{"formula": "P2₁/c Mg₃P₂O₈(011)/Fm-3m HfO₂(110)", "xc": "r2SCAN+rVV10", "work of separation [J m-2]": 1.40, "smallest cross-interface atomic separation [Å]": 1.95, "potential step due to the interface dipole [eV]": 1.82}
{"formula": "Pm-3m TbMg(100)/F-43m ZnSe(100)", "xc": "r2SCAN+rVV10", "remark": "this method failed a lab check: work of separation", "work of separation [J m-2]": 2.76}
{"formula": "CoAl(110) on Co2Si-type Ni₂Si(101)", "xc": "r2SCAN+rVV10", "work of separation [J m-2]": 3.61, "metal–substrate work of adhesion Wa (not exceeding 2σ_metal) [J m-2]": 3.61, "contact angle [degrees]": 70, "separation between the metal and substrate slabs [Å]": 1.86}
{"formula": "Ag(111) on Ta-ended TaN(10−11) (tungsten carbide structure)", "xc": "r2SCAN+rVV10", "work of separation [J m-2]": 2.95, "metal–substrate work of adhesion Wa (not exceeding 2σ_metal) [J m-2]": 2.48, "contact angle [degrees]": 0, "separation between the metal and substrate slabs [Å]": 2.46}